Simulation summary

Task: estimate the r2SCAN+rVV10 result for the (01-12) surface plane of Sn2LiTe3 in No. 164.
Answer: surface energy γ 0.35 J/m^2

Q: What does r2SCAN+U give for the (001) surface plane of barium trimolybdate in No. 14?
A: The surface energy γ is 0.33 J/m^2.